We ran r²SCAN+rVV10 with HSE06 band edges on monoclinic Y₂MoO₆(010) with a C15 YPt₂(100) overlayer, lattice match 3 (remark: this method failed a lab check: a barrier's change between two metals on one substrate) and found that its ΦBn is 0.394 eV and its ΦBp is 2.94 eV. When Im-3m Nb(110) on P-3m1 CaMg2As2(10-11) is calculated with r²SCAN+rVV10 with HSE06 band edges (remark: this method failed a lab check: a barrier's change between two metals on one substrate), the ΦBn is 0.238 eV and the ΦBp is 1.60 eV. We ran r²SCAN+rVV10 with HSE06 band edges on P21/c MoO2(010) on Fm-3m HfO2(111), fit 2 (remark: this method failed a lab check: a barrier's change between two metals on one substrate) and found that its ΦBn is 2.25 eV and its ΦBp is 3.18 eV. We ran r²SCAN+rVV10 with HSE06 band edges on trigonal Pd₃P₂S₈(0001) with a hexagonal MgB₂(101̄0) overlayer (remark: this method failed a lab check: a barrier's change between two metals on one substrate) and found that its ΦBn is 0.546 eV and its ΦBp is 1.98 eV. When orthorhombic HfGeTe₄(010) with a fcc Ag(110) overlayer is calculated with r²SCAN+rVV10 with HSE06 band edges (remark: this method failed a lab check: a barrier's change between two metals on one substrate), the ΦBn is 0.624 eV and the ΦBp is 0.0282 eV. We ran r²SCAN+rVV10 with HSE06 band edges on cubic Rb₂TeCl₆(111) with a 1T-PdTe₂(0001) overlayer (remark: this method failed a lab check: a barrier's change between two metals on one substrate) and found that its ΦBn is 1.21 eV and its ΦBp is 1.86 eV. We ran r²SCAN with HSE06 band edges on the interface between Ni and AlP(001) (remark: this method failed a lab check: a barrier's change between two contacts on one III–V crystal; this method failed a lab check: a barrier's change between two nitrides or other such compounds on Si or Ge) and found that its ΦBn is 0.634 eV and its ΦBp is 1.62 eV. We ran r²SCAN+rVV10 with HSE06 band edges on Pt(111) on WO₃(1̄01) and found that its ΦBn is 0.105 eV. We ran r²SCAN+rVV10 with HSE06 band edges on I4/mcm Fe2B(101) on F-43m BeS(110) (remark: this method failed a lab check: a barrier's change between two metals on one substrate) and found that its ΦBn is 1.63 eV and its ΦBp is 2.45 eV. When perovskite YScO₃(110) with a rhombohedral SrSn₂As₂(0001) overlayer is calculated with r²SCAN+rVV10 with HSE06 band edges (remark: this method failed a lab check: a barrier's change between two metals on one substrate), the ΦBn is 2.78 eV and the ΦBp is 3.53 eV. When cubic Li₂Se(111) with a fcc Al(111) overlayer is calculated with r²SCAN+rVV10 with HSE06 band edges (remark: this method failed a lab check: a barrier's change between two metals on one substrate), the ΦBn is 1.81 eV and the ΦBp is 1.87 eV. When orthorhombic Si₂N₂O(010) with a hexagonal Pt₂B(0001) overlayer is calculated with r²SCAN+rVV10 with HSE06 band edges (remark: this method failed a lab check: a barrier's change between two metals on one substrate), the ΦBn is 4.58 eV and the ΦBp is 2.07 eV. When Ir(111) on SnO2(101) (rutile structure) is calculated with r²SCAN+rVV10 with HSE06 band edges, the ΦBn is 0.381 eV. We ran r²SCAN with HSE06 band edges on V on InAlP2(110) (remark: this method failed a lab check: a barrier's change between two contacts on one III–V crystal; this method failed a lab check: a barrier's change between two nitrides or other such compounds on Si or Ge) and found that its ΦBn is 1.19 eV and its ΦBp is 1.04 eV. We ran r²SCAN+rVV10 with HSE06 band edges on cubic KCl(110) with a monoclinic NbTe₂(201̄) overlayer (remark: this method failed a lab check: a barrier's change between two metals on one substrate) and found that its ΦBn is 4.24 eV and its ΦBp is 2.36 eV. When P63/mmc Ru(10-10) on P3121 BaZnO2(10-10) is calculated with r²SCAN+rVV10 with HSE06 band edges (remark: this method failed a lab check: a barrier's change between two metals on one substrate), the ΦBn is 1.53 eV and the ΦBp is 2.45 eV. We ran r²SCAN+rVV10 with HSE06 band edges on cubic CdTe(110) with a hexagonal Ta₂GaC(0001) overlayer (remark: this method failed a lab check: a barrier's change between two metals on one substrate) and found that its ΦBn is -0.212 eV and its ΦBp is 1.50 eV. When monoclinic In₂Ge₂O₇(010) with a trigonal SiTe₂(0001) overlayer is calculated with r²SCAN+rVV10 with HSE06 band edges (remark: this method failed a lab check: a barrier's change between two metals on one substrate), the ΦBn is 1.34 eV and the ΦBp is 2.54 eV. When cubic ZrO₂(110) with a δ-Ni₂Si(001) overlayer, lattice match 2 is calculated with r²SCAN+rVV10 with HSE06 band edges (remark: this method failed a lab check: a barrier's change between two metals on one substrate), the ΦBn is 1.06 eV and the ΦBp is 3.93 eV. We ran r²SCAN+rVV10 with HSE06 band edges on hexagonal InN(101̄0) with a fcc Al(100) overlayer (remark: this method failed a lab check: a barrier's change between two metals on one substrate) and found that its ΦBn is -0.811 eV and its ΦBp is 1.50 eV. When the RuAl(110)/ML SnO contact is calculated with r²SCAN+rVV10 with HSE06 band edges (remark: the sheet didn't stay whole; this method failed a lab check: a barrier's change between two contacts, against spectra), the ΦBn is 1.99 eV and the ΦBp is 2.00 eV. When P6/mmm YSi2(10-10) on R3m BaTiO3(11-20) is calculated with r²SCAN+rVV10 with HSE06 band edges (remark: this method failed a lab check: a barrier's change between two metals on one substrate), the ΦBn is 0.242 eV and the ΦBp is 3.42 eV. We ran r²SCAN+rVV10 with HSE06 band edges on trigonal Ag₂BaS₂(0001) with a cubic HfN(100) overlayer (remark: this method failed a lab check: a barrier's change between two metals on one substrate) and found that its ΦBn is -0.301 eV and its ΦBp is 2.29 eV. We ran r²SCAN+rVV10 with HSE06 band edges on Fm-3m Pd(100) on Pmn21 Cu2HgSiSe4(010) (remark: this method failed a lab check: a barrier's change between two metals on one substrate) and found that its ΦBn is 0.465 eV and its ΦBp is 0.575 eV.